Q: What does PBE give for orthorhombic Co<sub>2</sub>ZrWO<sub>8</sub> in Amm2 (remark: not the ground state)?
A: The formation energy per atom is -1.70 eV atom⁻¹.

Q: What does PBE give for orthorhombic LaMn<sub>5</sub>As<sub>3</sub> in Cmcm?
A: The formation energy per atom is -0.41 eV atom⁻¹.

Task: estimate the revTPSS result for a nanosheet of PtSSe.
Answer: formation energy per atom -0.30 eV atom⁻¹

Task: estimate the LDA result for WPt in P4/nmm.
Answer: formation energy per atom -0.22 eV atom⁻¹

Q: What does WC give for tetragonal Ca<sub>4</sub>InBi in P4mm (remark: doubtful: it includes the strain energy of another functional's geometry)?
A: The formation energy per atom is -0.55 eV atom⁻¹.

Q: What does PET-OMat-S (machine-learned potential) give for trigonal FePd<sub>2</sub> in P-3m1?
A: The formation energy per atom is -0.07 eV atom⁻¹.

Task: estimate the SevenNet-l3i5 (machine-learned potential) result for Sc2PbSnO6 in P4/mmm.
Answer: formation energy per atom -1.24 eV atom⁻¹

Q: What does PET-OMat-S (machine-learned potential) give for orthorhombic Fe<sub>7</sub>Co in Pmmm?
A: The formation energy per atom is 0.09 eV atom⁻¹.